* transition state for aqueous cleavage of the Ge-Se bond in the GeH2(OH)-SeGeH3 cluster model of GeSe by OH⁻, 3 further explicit waters, etchant at 1 mol/L, direct path with no adduct; at this point: Ge-O forms, Ge-Se breaks and H transfer: ωB97M-V/SMD//B3LYP-D4 Ge-Se WBO (bond to leaving group) 0.74, IAO charge on the central Ge atom 0.92 e, q_IAO(leaving Se) -0.54 e, Wiberg bond index of the forming Ge–O bond 0.27